tetragonal CoHgBa$_2$O$_4$ (P4/mmm)
functional: PET-OMat-S (machine-learned potential)
lowest q = 0 optical phonon frequency ν$_{opt}$ (minus sign if imaginary): 51.67 cm⁻¹

GeSSe, nanosheet, in the unit cell of SnSSe
functional: PBE
lowest q = 0 optical phonon frequency ν$_{opt}$ (minus sign if imaginary): 64.81 cm⁻¹

tetragonal MgCuNaTe$_2$ (P$\bar{4}$m2)
functional: PET-OMat-S (machine-learned potential)
lowest q = 0 optical phonon frequency ν$_{opt}$ (minus sign if imaginary): 35.92 cm⁻¹

half-Heusler BiPdY
functional: PBEsol
lowest q = 0 optical phonon frequency ν$_{opt}$ (minus sign if imaginary): 131.4 cm⁻¹